Simulation summary

rev-vdW-DF2 on r2SCAN+rVV10 geometries predicts that one S atom on free-standing graphene with a single C vacancy whose 3 rim atoms are replaced by N (atom at the site where it lands) has a net spin moment of 0.97 μB.
optB86b-vdW on r2SCAN geometries gives vacancy-assisted Sc migration in cubic Ru-Ti compound RuTi in Pm-3m, No. 221 (starting from Sc_Ru + V_Ru, lowest-energy pair with Sc moved to the Ti site) (remark: not checked against measurements; a structure wasn't relaxed in its final electronic state; may not be converged with the cell's size; the host rearranges differently round the pair and the lone vacancy) a solute-vacancy binding energy (positive if they attract) of 0.55 eV.
PBE0-D3(BJ)/SMD//B3LYP-D4 predicts that the aqueous-phase hydrolysis of the W-O linkage by H3O⁺ in the WO2(OH)-OWO2OH cluster representing WO3 (reactants plus 4 explicit H2O, etchant conc. 1 M, hydrolysis route) (remark: this method missed its lab check; the vibrations don't confirm a saddle; includes the metal's uptake of water; the metal may hold too few waters; forms with a further bridge, which can be much lower, were left out) has a Gibbs energy of the transition state relative to the separated reactants (W-O breaks, 25 °C) of 26.4 kJ/mol.
PBEsol gives the band of the O-H stretch of hydrogen-bonded OH bonded to Hf and Si (one mode per cell) at the reacting site after the step O-H* + HfCl4 → O-HfCl3* + HCl on α-quartz SiO2(0001) surface with 9.7 geminal silanols/nm² (A_cell = 1.4 nm²) (remark: such values missed their lab check in r2SCAN+rVV10; the product may have lower forms) a harmonic wavenumber of 3020 cm-1.
RPBE//rev-vdW-DF2 gives the reaction Ni(Me-amd)* → Ni(CH3NC(CH3)NCH2)* + H* on Al-terminated Ni2Al3(10-11) (Me-amd: N,N'-dimethylacetamidinate) (remark: this method puts whole depositions too far uphill) a reaction energy (each species adsorbed separately) of -0.11 eV.
transition-state theory with Eckart tunneling on PBE0-D3(BJ)//ωB97X-D3(BJ) gives the reaction MoOCl3(g) + SiH2Cl2(g) → MoO(SiHCl2)Cl2(g) + HCl(g) (remark: not checked against measurements) a log10 of the rate constant in cm³ molecule⁻¹ s⁻¹ (100 °C, high-pressure limit) of -28.2, a log10 of the rate constant in cm³ molecule⁻¹ s⁻¹ (200 °C, high-pressure limit) of -25.5, a log10 of the rate constant in cm³ molecule⁻¹ s⁻¹ (300 °C, high-pressure limit) of -23.6 and a log10 of the rate constant in cm³ molecule⁻¹ s⁻¹ (400 °C, high-pressure limit) of -22.3.
r2SCAN gives an O atom (bonded to 1 In and 2 Ga; 2.96 Å from the defect) at an O vacancy holding one H (charge -1; as H on metal; the missing O was bonded to 3 Ga; nearest metals Ga at 1.6 Å, Ga at 2.1 Å, Ga at 2.9 Å, In at 3.1 Å and In at 3.4 Å) in amorphous In-Ga oxide (In:Ga = 1:2) (remark: not checked against measurements; a learned potential made the glass; metals trap two of the electrons, and in HSE06 such forms are almost never as stable as charge +1; includes a lasting rearrangement of the glass; without the cell's charged background, about 0.2 eV higher per unit of positive charge; with the core hole its sign may differ) an initial-state O 1s binding-energy shift (relative to its element's mean in the defect-free film) of 0.19 eV and an initial-state O 1s binding-energy shift (relative to the same atom without the defect) of 0.02 eV.
r2SCAN gives vacancy-assisted Sn migration in tetragonal titanium tantalum nitride TiTaN2 in I41/amd, No. 141 (ordered-alloy cell, substitutional defect at N as a complex with a N monovacancy) a Bader charge of Sn (at the transition state) of -0.66 e, a magnetic moment of Sn (at the transition state) of 0 μB, a relaxation volume (at the transition state) of 23.5 Å³, a shortest Sn-N distance (at the transition state) of 2.29 Å, a shortest Sn-Ti distance (at the transition state) of 2.41 Å and a shortest Sn-Ta distance (at the transition state) of 2.48 Å.
HSE06 on r2SCAN+rVV10 geometries predicts that a free-standing (001) film of 6 cation layers cut from polar orthorhombic (Pca21) HfO2 (polar axis c, with 1 H2O taken up on each face per 26 Å² cell, faces named by its polarization as cut) (remark: not checked against measurements; the film left that phase as it relaxed, and what it became depends on the search) has an excess energy per surface area (mean of both faces, relative to the crystal and free H2O at 0 K) of 0.408 J/m² and an energy relative to the bulk monoclinic (P21/c) phase and free H2O at 0 K of 183.6 meV per cation.
RPBE on r2SCAN geometries gives dissolved Cr in RuAl in Pm-3m (rich limits set by the pure elements or spontaneous vacancies, ignoring other compounds) (remark: the same calculation in r2SCAN missed its lab check; this route is in doubt) an equilibrium activation energy of diffusion by Ru vacancies, from its most stable site (Ru-rich) of 4.56 eV, an equilibrium activation energy of diffusion by Al vacancies, from its most stable site (Ru-rich) of 5.48 eV, an equilibrium activation energy of diffusion by Ru vacancies, from its most stable site (Al-rich) of 2.35 eV and an equilibrium activation energy of diffusion by Al vacancies, from its most stable site (Al-rich) of 8.35 eV.
rev-vdW-DF2 predicts that subsurface C (interstitial) at stepped Rh(211) (1.4 × 10¹⁴ C atoms/cm², most stable position in the 2.15–4.3 Å depth range) has a height of C above the clean surface's top atoms of -3.72 Å, a distance from C to the nearest Rh of 2.00 Å and a Bader charge of C of -0.51 e.
HSE06 on r2SCAN geometries predicts that an O atom (bonded to 4 In; 2.66 Å from the defect) at an O vacancy (charge 0; the missing O was bonded to 4 In; nearest metals In at 2.0 Å, In at 2.2 Å, In at 2.5 Å, In at 2.5 Å and In at 3.4 Å) in amorphous In2O3 (remark: such values missed their lab check; a learned potential made the glass; it may ionize in a larger cell) has a quadrupole coupling C_Q of ¹⁷O of -1.71 MHz.